{"compound": "amorphous InGaZnO₄", "system": "O atom (of a hydroxyl; neighbours Ga at 1.84 Å (which has 4 O), In at 2.12 Å (5 O); H at 1.042 Å; 1.04 Å from the defect) at interstitial H (charge +1; as a hydroxyl; nearest metals Ga at 2.3 Å, In at 2.7 Å, In at 2.8 Å, Ga at 2.8 Å and In at 3.0 Å)", "method": "LAK with a full core hole on r2SCAN geometries", "remark": "such values missed their lab check; a learned potential made the glass", "O K-edge NEXAFS onset shift referenced to the same atom without the defect [eV]": 1.75, "shift in the center of gravity of the O K-edge absorption relative to the same atom without the defect [eV]": 1.05}